## amorphous InGaO_x (In/Ga = 3/1), O atom (bonded to 2 In and 1 Ga; 3.54 Å from the defect) at interstitial H (charge -1; as a hydroxyl; nearest metals Ga at 2.7 Å, Ga at 2.7 Å, In at 2.8 Å, In at 2.8 Å and Ga at 3.2 Å)
LAK on r2SCAN geometries results
remark: such values missed their lab check; a learned potential made the glass; metals trap two of the electrons, and in HSE06 such forms are almost never as stable as charge +1; includes a lasting rearrangement of the glass
¹⁷O quadrupolar coupling constant C_Q: 4.33 MHz

## gaseous Ru(EtCp)Et(CO)2, name: dicarbonyl(ethyl)(ethylcyclopentadienyl)ruthenium
binary-encounter-Bethe (BEB) theory on G0W0 levels//ωB97X-D3(BJ) results
remark: not checked against measurements
electron-impact ionisation rate coefficient for Maxwellian electrons at kT = 2 eV: 1.3e-15 m³/s
electron-impact ionisation rate coefficient for Maxwellian electrons at kT = 3 eV: 8.9e-15 m³/s
electron-impact ionisation rate coefficient for Maxwellian electrons at kT = 5 eV: 5.2e-14 m³/s
electron-impact ionisation rate coefficient for Maxwellian electrons at kT = 10 eV: 2.6e-13 m³/s

## β-Si3N4(0001) (OH: 6.0 nm⁻², NH: 6.0 nm⁻²), etch step (*N)SiF3 + HF(g) + NH3(g) → *NH + NH3(g) + SiF4(g) (HF breaking the last Si-N back bond, with NH3 as the proton's relay; once the site has reacted with 2 HF), in-plane cell area of 1.50 nm²
transition-state theory on HSE06-D3(BJ)//r2SCAN+rVV10 with a ωB97M-V cluster correction results
remark: r2SCAN+rVV10 missed its lab check on barriers; a higher saddle may lie on the way; a proton is already shared or passed in the adsorbed state; the adsorbed state has already changed a bond; the surface is metastable, as it has a lower form
common logarithm of the rate coefficient in s⁻¹ for crossing the barrier from the adsorbed state at 250 °C: 0.8

## (101) surface of α-cristobalite SiO2 with 4.9 Q³ silanols/nm², band of the Si-O stretch of O bonded to Hf and Si (mixed with the Hf-O stretch of O bonded to Hf and Si; one mode per cell) at the reacting site after the step O-H* + HfCp2Cl2 → O-Hf(C5H5)2Cl* + HCl, simulation cell of 1.6 nm²
rev-vdW-DF2 results
remark: the product may have lower forms
mean bond distance of the stretching bonds: 1.616 Å

## F in-diffusion saddle point at the (111)-oriented Cu surface, the weakest-bound atom of a 5.9 F atoms/nm² adlayer (3 per cell), others kept on the surface, between its most stable site within 2.15 Å below the surface and that 2.15–4.3 Å deep
rev-vdW-DF2 results
remark: the saddle leads to a state with a displaced host atom
Δz of F from the topmost clean-surface atoms (positive outward): -2.31 Å
nearest F–Cu separation: 2.00 Å
r(F···F) to the closest other F in the layer: 4.07 Å
Bader net atomic charge Q(F): -0.74 e

## magnesium substituting for hafnium near the interface of amorphous HfO2 on amorphous SiO2, 0.2 Å into amorphous SiO2 from interface 2, site bonded to 7 O, E_F at the VBM of amorphous HfO2, vs hcp Mg and hcp Hf
hybrid DFT (HSE06) results
remark: one site in one model; not converged with the cell's size; a hybrid's energy for a metal is a doubtful reference; not checked against measurements
E_f (q = -2): 8.81 eV

## solid Re(C6H5O)(CO)3 (C6H5O has SMILES [O-]C=C1C=CC=C1), molecular solid crystallizing in P21/c, primitive cell containing 4 formula units
rev-vdW-DF2 results
remark: this method missed its lab check on differences between like compounds
Δ_subE_ZPE: -4.2 kJ/mol

## amorphous InGaZnO_x (In/Ga/Zn molar ratio 2/1/2), O atom (bonded to 1 In, 1 Ga and 1 Zn; 2.61 Å from the defect) at interstitial H (charge -1; as H on metal; nearest metals In at 1.8 Å, Zn at 1.9 Å, Ga at 2.7 Å, Zn at 2.8 Å and In at 3.6 Å)
DFT (r2SCAN) results
remark: not checked against measurements; a learned potential made the glass; usually not the lowest form at this charge; includes a lasting rearrangement of the glass; without the cell's charged background, about 0.2 eV higher per unit of positive charge; with the core hole its sign may differ
O 1s XPS binding energy shift (initial-state approximation) referenced to the mean of all O sites in the defect-free film: -0.55 eV
change in the atom's initial-state O 1s binding energy on introducing the defect: -0.13 eV

## clean Ta(110), ordered monolayer of the carboxylic acid C12H24O3 (R-COOH → RCOO* + ½ H2, R = 11-hydroxyundecyl), 2-molecule cell, 3.72 molecules/nm²
rev-vdW-DF2 results
remark: this kind of calculation missed its lab check; such changes were mostly too negative; a carboxylate has bent over, and binds through its carbon too
work function change upon coating: -1.08 eV

## an extra Ga atom in amorphous W64B20N16, relaxed from the largest voids, mean over sites
RPBE on r2SCAN geometries results
remark: the same calculation in r2SCAN missed its lab check; a learned potential made the glass; the glass settled further at some sites; other atoms move most in some hops; single hops understate the barrier to diffusion
smallest single-jump activation barrier: 2.23 eV
solution energy at the saddle point of the lowest-barrier hop, relative to bulk Ga: 2.95 eV

## clean W(110), band of the up-and-down vibration of H bonded to three W (mixed with the in-plane vibration of H bonded to three W; one mode per cell) at the reacting site after the step EtSH → SEt* + H* (EtSH dissociates at a bond to H), simulation cell of 1.1 nm²
r2SCAN+rVV10 results
remark: such values missed their lab check in r2SCAN+rVV10; the product may have lower forms
harmonic vibrational wavenumber ν̃: 1254 cm-1
harmonic frequency ω of the deuterated analog (D for H): 887 cm-1

## amorphous InGaZnO4, In atom (neighbours O at 2.10, 2.14, 2.15, 2.19 and 2.28 Å; nearest metal Zn at 2.96 Å; 5.27 Å from the defect) at an O vacancy holding one H (charge 0; as H on metal; the missing O was bonded to 3 In and 1 Zn; nearest metals Zn at 1.8 Å, In at 2.2 Å, In at 2.4 Å, In at 2.6 Å and Zn at 3.0 Å)
HSE06 on r2SCAN geometries results
remark: not checked against measurements; a learned potential made the glass; it may ionize in a larger cell; this method's Ga and In couplings were 30 to 70% too small in two measured radicals; the isotropic part lacks core polarization; this form is never the stable one in HSE06
¹¹⁵In isotropic hyperfine coupling constant: 78.0 MHz
principal value of A(¹¹⁵In) with the smallest magnitude: 77.0 MHz
¹¹⁵In HFCC (intermediate-magnitude principal component): 77.0 MHz
¹¹⁵In hyperfine coupling tensor principal component (largest in magnitude): 80.0 MHz

## alpha-alumina in R-3c, carbon–silicon defect pair (C_{O}–Si_{Al}), q = 0, S = 1/2, approximately C1 symmetry
DD-PBE0 on HSE06 geometries results
total spin-up minus spin-down population of the Al atoms: 0.08 electrons
total spin-up minus spin-down population of the C atoms: 0.74 electrons
total spin-up minus spin-down population of the O atoms: 0.16 electrons
total spin-up minus spin-down population of the Si atoms: 0.01 electrons

## cubic boron arsenide, iron interstitial defect, within the relaxation time approximation at 300 K, 1 × 10^20 defects per cm^3, each with charge +1 and 3 unpaired electrons, no scattering by free carriers
HSE06 (partly with r2SCAN force constants) + T-matrix and Boltzmann transport results
remark: the same calculation in r2SCAN missed its lab check on dopants that give free carriers; leaves out scattering by the defect's spin or reorientation; rough, as its electronic state depends on the k-points
vibrational frequency below which modes carry 50% of the phonon heat flux: 2.1 THz
mean free path below which phonons carry 50% of the heat: 700 nm

## ZrSiO4 in I41/amd, Al on Si's site next to interstitial H, charge -1, spin 1/2, about C1 symmetry, nucleus: Al with 4 O at 1.71 to 1.78 Å, part of the defect, 3.86 Å from the atom with the most spin
hybrid DFT (HSE06) results
remark: this charge is never the stable one; the isotropic part lacks core polarization
²⁷Al isotropic hyperfine coupling constant: 3.35 MHz
b(²⁷Al) = (A_∥ − A_iso)/2: 0.49 MHz

## Si(110), with one H on each top Si atom, etch step F(g) → F (on the site's neighbour Si), with the surface's Si-Si (the named bond) parted (the first reaction of F• near the Si-Si chain bond of (*Si)(*SiH)SiF2; once the site has reacted with 1 HF), 1.25 nm² cell
HSE06-D3(BJ)//r2SCAN+rVV10 with a CCSD(T) cluster correction results
remark: not checked against measurements
ΔE (separated reactants → product): -2.95 eV